Compound & Theory & Remark & 0 K thermochemical limit for the reaction [eV] \\
\hline
Cl⁻ + InClI⁺ ion-pair channel of gas-phase InCl$_{2}$I under electron impact & B2GP-PLYP-D3(BJ)//ωB97X-D3(BJ) & not checked against measurements & 7.74 \\